## cuprite (red copper oxide), H at an interstitial site paired with a Cl dopant on an O site, charge -2, atom: Cu with 1 H at 1.76 Å, 1 O at 2.04 Å and 4 Cu at 2.45 to 2.64 Å, 1.4 Å from the defect
PBEsol ΔSCF on r2SCAN geometries results
remark: such values missed their lab check, which had only other elements
binding-energy shift of the Cu 2p photoemission peak from its position in the defect-free material: -0.92 eV